First-principles data

At the ωB97M-V//ωB97X-D3(BJ) level, gaseous MoSF3 (name: trifluorosulfidomolybdenum) shows an E(cation//cation) − E(cation//neutral) of -0.45 eV and an energy change of the anion on relaxation from the neutral geometry of -0.56 eV.